With CCSD(T)//ωB97X-D3(BJ), we obtain for gaseous Ni(CNMe) (name: (methyl isocyanide)nickel) (remark: not checked against measurements; a large triples correction) a VIE of 6.53 eV and an adiabatic ionisation energy of 6.38 eV.

With r2SCAN-D4//ωB97X-D3(BJ), we obtain for gaseous B(OEt) (name: ethoxoboron) (remark: not checked against measurements) a VIE of 8.73 eV, an adiabatic ionisation energy of 8.45 eV, an AEA (anion consists of loosely bound fragments) of 1.05 eV and a vertical electron detachment energy of the weakly bound anionic fragment complex of 2.51 eV.